Calculated properties

An O atom (bonded to 1 In and 2 Ga; 3.80 Å from the defect) at interstitial H (charge -1; as a hydroxyl; nearest metals Zn at 2.1 Å, Zn at 2.3 Å, Ga at 2.3 Å, In at 2.7 Å and In at 3.0 Å) in amorphous In-Ga-Zn oxide (In:Ga:Zn = 2:1:1) was studied in r²SCAN (remark: such values missed their lab check; a learned potential made the glass; it may ionize in a larger cell; metals trap two of the electrons, and in HSE06 such forms are almost never as stable as charge +1), where its C_Q(¹⁷O) equals 5.76 MHz and its quadrupole asymmetry parameter η equals 0.79.
Within r²SCAN, an O atom (bonded to 1 In, 1 Ga and 1 Zn; to 2 In, 1 Ga and 1 Zn without the defect; 2.59 Å from the defect) at an O vacancy holding one H (charge +1; as H on metal; the missing O was bonded to 2 Ga and 1 Zn; nearest metals Ga at 1.7 Å, Zn at 1.8 Å, Ga at 2.8 Å, Zn at 3.4 Å and Ga at 3.7 Å) in amorphous InGaZnO4 with a low mass density of 5.24 g cm⁻³ (remark: such values missed their lab check; a learned potential made the glass; the structure isn't a minimum in HSE06; includes a lasting rearrangement of the glass) is found to have a C_Q(¹⁷O) of 5.19 MHz and a quadrupole asymmetry parameter η of 0.63.
Within LAK on r2SCAN geometries, an O atom (bonded to 1 In and 3 Zn; 3.82 Å from the defect) at an O vacancy holding two H (charge +2; as one H on metal and a hydroxyl; the missing O was bonded to 1 In, 1 Ga and 2 Zn; nearest metals Ga at 1.8 Å, Zn at 2.1 Å, In at 2.5 Å, Zn at 2.9 Å and Zn at 3.5 Å) in amorphous indium gallium zinc oxide with an atomic ratio of In:Ga:Zn = 4:2:3 (remark: such values missed their lab check; a learned potential made the glass) is found to have a C_Q(¹⁷O) of -1.23 MHz.
Within LAK on r2SCAN geometries, an O atom (bonded to 3 Ga at 1.79 to 1.91 Å) in amorphous GaZnO_x (Ga/Zn = 5/1) (pristine structure from quench run 2) (remark: such values missed their lab check; a learned potential made the glass) is found to have a C_Q(¹⁷O) of 4.78 MHz.
An O atom (bonded to 1 In and 2 Ga at 1.81 to 2.07 Å) in amorphous InGaO_x (In/Ga = 1/2) (pristine structure from quench run 2) was studied in HSE06 on r2SCAN geometries (remark: such values missed their lab check; a learned potential made the glass; the sign means little, as η is near 1), where its C_Q(¹⁷O) equals 5.28 MHz.
Within HSE06 on r2SCAN geometries, an O atom (bonded to 1 In and 3 Zn; to 1 In and 2 Zn without the defect; 3.70 Å from the defect) at interstitial H (charge -1; as a hydroxyl; nearest metals Zn at 2.4 Å, Zn at 2.5 Å, In at 2.7 Å, Zn at 2.9 Å and Zn at 3.3 Å) in amorphous indium gallium zinc oxide with an atomic ratio of In:Ga:Zn = 5:1:6 (remark: such values missed their lab check; a learned potential made the glass; it may ionize in a larger cell; metals trap two of the electrons, and in HSE06 such forms are almost never as stable as charge +1) is found to have a C_Q(¹⁷O) of 4.06 MHz.
An O atom (bonded to 4 In; 3.51 Å from the defect) at interstitial H (charge -1; as a hydroxyl; nearest metals In at 2.6 Å, In at 2.7 Å, In at 2.8 Å, In at 2.9 Å and In at 3.1 Å) in amorphous InGaO_x (In/Ga = 3/1) was studied in LAK on r2SCAN geometries (remark: such values missed their lab check; a learned potential made the glass; it may ionize in a larger cell; metals trap two of the electrons, and in HSE06 such forms are almost never as stable as charge +1; the sign means little, as η is near 1), where its C_Q(¹⁷O) equals -1.92 MHz.
Within LAK on r2SCAN geometries, an O atom (bonded to 2 In and 2 Zn at 1.94 to 2.40 Å) in amorphous InZnO_x (In/Zn = 1/3) (pristine structure from quench run 2) (remark: such values missed their lab check; a learned potential made the glass; the sign means little, as η is near 1) is found to have a C_Q(¹⁷O) of -1.37 MHz.